Computed values

Formula & Symmetry & Case & Method & Remark & Result \\
\hline
Cu & Fm-3m & Ir-N pair (Ir on Cu's site and interstitial N), 108-site supercell, 4.07 Å apart, sharing 1 host neighbour, N beside 6 Cu & r2SCAN & not checked against measurements; may not be converged with the k-mesh & binding energy (positive if they attract) 0.004 eV \\
molybdenum (Mo) & Im$\bar{3}$m, No. 229 & Al_Mo-H_i pair, 108 atoms in the defect-free supercell & PBEsol on rescaled r²SCAN geometries & not checked against measurements & binding energy (of the most stable configuration found, positive if they attract) 0.102 eV \\
elemental ruthenium (Ru) & P6$_3$/mmc, No. 194 & Cu_Ru-N_i pair, cell with 96 lattice sites, defect–defect distance 2.02 Å, 2 bridging host atoms, N 5-fold coordinated to Ru & PBEsol on rescaled r²SCAN geometries & not checked against measurements & binding energy (positive if they attract) 0.297 eV \\
ruthenium monoaluminide (RuAl) & Pm$\bar{3}$m, No. 221 & pair of nitrogen and oxygen interstitials, CsCl type structure, 108-site supercell, 2.42 Å apart, sharing 1 host neighbour, N beside 2 Al and 4 Ru, O beside 2 Al and 2 Ru & PBEsol on rescaled r²SCAN geometries & not checked against measurements; the interaction reaches far, so further shells and periodic images may matter & binding energy (positive if they attract) -0.436 eV \\